1. Ge2HfTa2 (No. 127), under uniaxial strain of +2% in the [110] direction, other dimensions fixed: DFT-HSE06 density of states within about 0.2 eV of the Fermi level 0.192 states/eV per atom
2. CoIn3Pd4 (No. 10), under biaxial strain of +0.8% in the (001) plane: DFT-HSE06 net magnetic moment 0.0 μB/atom
3. AgAlSr2 (No. 11): DFT-r2SCAN volume 33 Å³/atom
4. AgAuBa (No. 12), under uniaxial strain of -2.25% in the [100] direction, other dimensions fixed: DFT-r2SCAN mean distance to the nearest neighbour 2.977 Å, shortest distance from Au to its first shell of neighbours 2.781 Å, longest distance from Au to its first shell of neighbours 2.840 Å
5. O5PbSr4 (No. 79): SevenNet-0 (machine-learned potential) bulk modulus 76 GPa
6. Ag2PtTi (No. 11), cell parameters taken from TiPtCo2: HSE12s theoretical band gap 0.0 eV
7. anatase TiO2 (I41/amd): r²SCAN+D3(BJ) mean electron effective mass 0.62 m_e; vs measured: electron mass = 1 m_e (anatase, single crystal)
8. ZrIrAl (P-62m): DFT-PBEsol volume 17 Å³/atom